Calculated properties

Formula & Space group & Theory & Result \\
\hline
P2 S1 Si7 Zn2 & P-4m2 & DFT-HSE06 & computed least direct gap 0.82 eV; density 2.94 g/cm³ \\
As2 Se2 Si1 Zn3 & P-4m2 & DFT-HSE06 & computed least direct gap 1.33 eV; computed band gap with spin-orbit coupling 1.22 eV \\
Co1 Ge1 Pa1 & Pnma & DFT-HSE06 & computed least direct gap 0.84 eV \\
Lu4Pt3P4 & P-43m & DFT-HSE06 & computed least direct gap 0.61 eV \\